Computed values

Cp adsorbed on Rh(211) / rev-vdW-DF2 / shortest bond from adsorbate C to surface Rh: 2.17 Å / longest C-C bond length within the adsorbate: 1.48 Å